Computed values

r2SCAN+rVV10 gives BrGaHg2 in P2_1/m a bare conduction-electron plasma energy Ep of 3.19 eV, a smallest principal value of unscreened ħω_p of 1.72 eV, a lowest-energy plasmon of 1.10 eV, a photon-energy span of the clear window above the plasmon of 0.30 eV, a solar absorptivity of the opaque material of 56 % and a T_vis of a 10 nm film of 20 %.

r2SCAN+rVV10 predicts that InSbZr in P4/nmm has a spectral width of the indefinite-permittivity range of 0.00 eV and an absorptive part ε2 of the interband dielectric function averaged from 800 to 2500 nm of 28.

r²SCAN gives InPd12Sb3 in P4/mmm a 5s orbital population per Sb atom (occupied states) of 1.6, an occupied Sb 5s band center relative to the Fermi level of -10.12 eV, a 5p orbital population per Sb atom (occupied states) of 3.0 and an occupied Sb 5p band center relative to the Fermi level of -5.10 eV.

r2SCAN+U+rVV10 predicts that RbLiFe2Br8 in C2/m has a ΔE to next VB (same spin) of 0.04 eV.

r²SCAN gives KBa4Sb3O12 in Im-3m a formation energy per atom of -2.3 eV atom⁻¹.

r2SCAN+U+rVV10 predicts that AgCl6K2V in C2/m has a total magnetic moment per atom of 0.0 μB per atom.

r²SCAN gives Au7Ba2Ge in P-4m2 a C11 of 87.4 GPa, a C12 of 58.7 GPa, a C13 of 73.3 GPa, a C33 of 94.5 GPa, a C44 of 16.3 GPa and a C66 of 3.8 GPa.

r2SCAN+rVV10 predicts that C10H10N2O7S2Zn2 in C2/c has a hull distance of 241 meV per atom, a cohesive energy (E_coh) of 4.75 eV atom⁻¹ and a density of 2.15 g/cm³.

r²SCAN predicts that Ge2SnSr5 in I4/mcm (remark: metallic, and in good metals electrons carry most of the heat) has a bulk-to-shear modulus ratio of 1.33, a compressional wave velocity of 3.93 km s⁻¹, a S-wave velocity VS of 2.41 km s⁻¹, an average sound speed v_avg of 2.66 km s⁻¹, a θ_Debye of 243 K and a minimum lattice thermal conductivity of 0.46 W/mK.

r2SCAN+rVV10 predicts that SrPb4Se5 in Immm has a splitting of the top two valence bands of 0.37 eV.

r2SCAN+rVV10 predicts that W3MoTe2Se4S2 in P3m1 has a main component Vzz of the EFG tensor at Mo of -7.36 ×10²¹ V/m², a ηQ(Mo) of 0.00, an absolute value of the nuclear quadrupole coupling constant of molybdenum of 3.92 MHz and a highest zero-field quadrupole resonance frequency of the Mo nuclei of 1.17 MHz.

r2SCAN+U gives AgF6FeRb2 in Fm-3m a main component Vzz of the EFG tensor at Rb of 0.00 ×10²¹ V/m², a main component Vzz of the EFG tensor at Ag of 0.128 ×10²¹ V/m², a ηQ(Ag) of 0.00, a main component Vzz of the EFG tensor at Fe of -0.014 ×10²¹ V/m², a ηQ(Fe) of 0.00 and a main component Vzz of the EFG tensor at F of 7.96 ×10²¹ V/m².

r2SCAN+U gives ilmenite-type NiO3Ti a C11 of 353 GPa, a C12 of 172 GPa, a C13 of 122 GPa, a C33 of 290 GPa, a C44 of 90.6 GPa and a C14 of 5.9 GPa.

r2SCAN+rVV10 gives Al2CsI8Na in P-3 a calculated electronic band gap of 4.2 eV.

r²SCAN gives AlCuScZn in F-43m a cell volume per atom of 15 A^3/atom.

r²SCAN gives Ca8Rh2Ge in Cm a main component Vzz of the EFG tensor at Rh of -4.16 ×10²¹ V/m², a ηQ(Rh) of 0.58, a main component Vzz of the EFG tensor at Ge of 9.76 ×10²¹ V/m², a ηQ(Ge) of 0.41, an absolute value of the nuclear quadrupole coupling constant of germanium of 46.2 MHz and a highest zero-field quadrupole resonance frequency of the Ge nuclei of 7.60 MHz.

HSE06 predicts that C11H15N5OS2 in P-1 has a calculated electronic band gap of 4.5 eV.

r2SCAN+U+rVV10 gives As4CuH10O16 in P-1 a hull distance of 6 meV per atom and a density of 3.39 g/cm³.

r2SCAN+SOC predicts that Al2Se4Sn in I4/m has a spin splitting ΔEVB of 0.00 meV, a valence-band linear Rashba/Dresselhaus spin-splitting coefficient of 0.00 eV Å, a spin-orbit-induced spin splitting in the conduction band of 0.00 meV and a conduction-band spin-splitting coefficient α of 0.00 eV Å.

r2SCAN+rVV10 gives NdCl3·6H2O in P2/c (remark: 4f levels left out) a pressure coefficient of the band gap dE_g/dP of 120 meV/GPa, a calculated derivative of the band gap with respect to ln V of -3.05 eV, a calculated hydrostatic deformation potential of the lowest direct gap (dE/d ln V) of -3.43 eV and an incompressibility K of 25.4 GPa.

r2SCAN shifted to the HSE06 gap predicts that FLaSe in P6_3/mmc has a calculated E_onset − Eg of 0.04 eV, a photon energy at which the direct absorption coefficient reaches 10 μm⁻¹ of 3.72 eV, an α_dir(589 nm) of 0.00 per μm and a maximum theoretical PV efficiency for a 0.5-micrometer-thick absorber (direct absorption only) of 9.1 %.

r2SCAN+rVV10 shifted to the HSE06 gap gives C11H7ClN4O in P-1 a refractive index for 589 nm light polarised at an angle of 43° to the b-axis of 1.53, a n at 589 nm along the indicatrix axis 42° from the crystallographic c axis of 2.06 and a n at 589 nm along the indicatrix axis 49° from the crystallographic c axis of 2.25.

r²SCAN gives AgCaPd in Imma a bare conduction-electron plasma energy Ep of 4.76 eV, a smallest principal value of unscreened ħω_p of 4.49 eV, a lowest-energy plasmon of 8.80 eV, a −ε′/ε″ (633 nm) of 0.64, a solar absorptivity of the opaque material of 35 % and a T_vis of a 10 nm film of 37 %.

r²SCAN gives BiHfZrO6 in Cmm2 a 6s orbital population per Bi atom (occupied states) of 1.4, a band center ε_6s − E_VBM of occupied Bi states of -8.65 eV, a 6p orbital population per Bi atom (occupied states) of 1.1, a band center ε_6p − E_VBM of occupied Bi states of -4.85 eV, a 5d orbital population per Hf atom (occupied states) of 1.6 and a band center ε_5d − E_VBM of occupied Hf states of -3.99 eV.

r2SCAN shifted to the HSE06 gap predicts that MnO6PbPu in P-31c has a refractive index in the long-wavelength limit of 2.48, a high-frequency dielectric constant of 6.16, a refractive index at a wavelength of 589 nm of 2.83, a static electronic birefringence of 0.194, a birefringence (λ = 589 nm) of 0.199 and a photon energy at which the direct absorption coefficient reaches 1 μm⁻¹ of 2.15 eV.

r²SCAN gives AsLaNiPdSn in P4/nmm an absolute value of the nuclear quadrupole coupling constant of arsenic of 64.3 MHz and a highest zero-field quadrupole resonance frequency of the As nuclei of 32.2 MHz.

r²SCAN gives Pt5Ru in C2/m a DOS at the Fermi level of 1.40 per eV per atom.

r²SCAN predicts that FeIr2Nb in P4/mmm has a cell volume per atom of 14 A^3/atom.

r²SCAN predicts that K2(HCO3)F·H2O in P2_1/m has an effective electron mass at 5° to the ab-plane normal of 0.57 m_0, a me*[010] of 0.63 m_0 and an electron effective mass along a direction 5° from [100] of 0.64 m_0.

r2SCAN+U+rVV10 gives CsAgVBr6 in C2 a hull distance of 89 meV per atom and a density of 3.95 g/cm³.

r²SCAN predicts that In4RhSc5 in P4/mmm (remark: metallic, and in good metals electrons carry most of the heat) has a bulk-to-shear modulus ratio of 1.93, a compressional wave velocity of 4.69 km s⁻¹, a S-wave velocity VS of 2.59 km s⁻¹, an average sound speed v_avg of 2.89 km s⁻¹, a θ_Debye of 311 K and a minimum lattice thermal conductivity of 0.72 W/mK.

r²SCAN gives MgNa2O4Rh in P2/m a magnetisation μ0M of 0.14 T and a spin polarization of the density of states at the Fermi level of -100 %.